Computed values

According to r²SCAN, TiTaCr (P4122) has a max. atomic moment of 1.78 Bohr magnetons, a volume magnetization μ0M of 0.00 T, a Fermi-level spin polarization magnitude of 0.00 % and a ferromagnetic stabilization energy relative to the lowest competing magnetic order of -76 meV per magnetic atom.